With the Bethe-Salpeter equation (on r2SCAN's bands), we obtain for NaTaO3 (R3c) a Bethe-Salpeter binding energy Eb of the first singlet exciton of 0.600 eV and a singlet–triplet exchange splitting of the lowest exciton of 65.8 meV.